Computed values

Within r2SCAN+rVV10, a (0 0 1)-oriented surface of Mn3Ta8S16 in #53 is found to have a work function Φ of 4.12 eV. A (1 1 0)-oriented surface of Ac3SnC in #221 was studied in r2SCAN+rVV10, where its work function Φ equals 2.43 eV. A (2 2 1)-oriented surface of MgPt2Al in #225 was studied in r²SCAN, where its work function Φ equals 4.24 eV. A (3 1 0)-oriented surface of Nb10ZnAl4 in #87 was studied in r²SCAN, where its work function Φ equals 4.62 eV. Within GGA-PBEsol, a (0 1 0)-oriented surface of SrTi2N3 in #71 is found to have a work function Φ of 2.70 eV. A (3 1 2)-oriented surface of CuAl2-type Zr2Ni (no spin) was studied in r²SCAN, where its work function Φ equals 3.75 eV. Within r²SCAN, a (2 1 1)-oriented surface of PtBe12 in #139 is found to have a work function Φ of 4.85 eV. The (111) surface of HfZn in Pm-3m was studied in r²SCAN, where its work function Φ equals 4.00 eV. A (1 1 0)-oriented surface of Pt3In3Ge4 in #229 was studied in r²SCAN, where its work function Φ equals 4.15 eV. A (0 1 0)-oriented surface of Sc2W5B7 in #63 was studied in r²SCAN, where its work function Φ equals 3.77 eV. A (10-11)-oriented surface of TiTa4N5 in #166 was studied in r²SCAN, where its work function Φ equals 3.80 eV. Within r²SCAN, the (10-14) surface of MgHfAs2 in R-3m is found to have a work function Φ of 4.44 eV. A (1 0 2)-oriented surface of Ni2CuZn2Ga in #123 (no spin) was studied in r²SCAN, where its work function Φ equals 4.59 eV. A (1 1 0)-oriented surface of TiVMnFe in #216 was studied in r²SCAN, where its work function Φ equals 4.45 eV. Within r2SCAN+rVV10, a (10-11)-oriented surface of Sb7Te in #166 is found to have a work function Φ of 4.67 eV. A (0 0 1)-oriented surface of V5B2HS in #140 was studied in r²SCAN, where its work function Φ equals 4.22 eV.